* Pu2Pt2In [P4/mbm], (100) surface, 7.6 Å film: optB86b-vdW (remark: not the ground state) work function Φ 3.33 eV
* Rb2PdO2 [Immm], (010) surface, 6.1 Å film: r2SCAN+D3(BJ)-ATM ionization potential (IP) 1.02 eV
* tetragonal GeTeU [#139], (100) surface, 4.1 Å slab: r2SCAN meta-GGA density of states N(E) averaged over approximately E_F ± 0.2 eV 0.858 states/eV per atom, spin polarisation of the electronic states near the Fermi level 29.18 %, maximum atom-resolved spin moment 2.393 Bohr magnetons
* tetragonal CaMgRb₂Sb₂ [#115], Rb_Ca×, supercell size: 24 atoms: GGA-PBEsol total spin magnetic moment of the cell 1 Bohr magnetons, maximum atom-resolved spin moment 0.137 Bohr magnetons
* orthorhombic FGaS [#58]: rVV10 hole conductivity effective mass (directional harmonic mean) 0.939 m_e
* monoclinic Pb₄SSe₃SnTe [#6]: GGA-PBEsol ΔE_f -0.46 eV/atom
* CaGe₄In₂Ir₄, thin film exposing the (001) face, ≈13-Å-thick layer, indices in the ordered crystal's lattice basis: GGA-PBEsol length of lattice vector a 6.871 Å, average nearest-neighbor distance ⟨d_NN⟩ 2.505 Å, vertical height h between the lowest and highest atoms 12.38 Å
* tetragonal CaPRu [#129], (101) surface, 10.4 Å slab: GGA-PBEsol (remark: doubtful: the cells may differ in a second way, such as a distortion that only some of them made, so their differences needn't come from the stated change) E_surf 1.21 J m-2
* Cs2RbGaF6 [Fm-3m], (110) surface, 9.7 Å film: rev-vdW-DF2 ionization potential (IP) 7.05 eV
* triclinic Ga₈SSe₃Te₄ [#1], Bi_Se (site 2 of 3), 1 out of 6: r2SCAN+D3(BJ) ΔE_sub 2.02 eV
* orthorhombic Co₆MgZn₆ [#71]: r2SCAN meta-GGA density of states N(E) averaged over approximately E_F ± 0.4 eV 0.447 states/eV per atom, spin polarisation of the electronic states near the Fermi level -25.36 %, maximum atom-resolved spin moment 1.659 Bohr magnetons
* cubic MoTiV₂ [#225], (110) surface, 4.3 Å slab: HSEsol density of states N(E) averaged over approximately E_F ± 0.2 eV 1.012 states/eV per atom
* MgZnSSe [Cm]: HSE06 hybrid DFT theoretical maximum bandgap in the neighbourhood of the Fermi energy 3.159 eV, theoretical energy gap between occupied and unoccupied states 3.159 eV
* monoclinic Al₂O₆SrTi [#15]: TM (remark: doubtful) hole conductivity effective mass (directional harmonic mean) 3.717 m_e
* Ru4AlGe5 [Amm2]: GGA-PBEsol ΔE_f -0.21 eV/atom
* trigonal Au₂CaGa₂Sr [#164], (11-20) surface, 6.8 Å slab: HISS theoretical band gap 0.00 eV